First-principles data

We ran DFT-r2SCAN on Ca2AgAuAs2 (Pmma) and found that its ΔE relative to the P-6m2 configuration is 4.751 meV per atom.